First-principles data

We ran r2SCAN on monoclinic AuAg2Mg8 in C2/m and found that its lightness (L*) is 92, its CIE a* is 0.00, its yellowness (b*) is 2 and its chroma (C*_ab) is 2.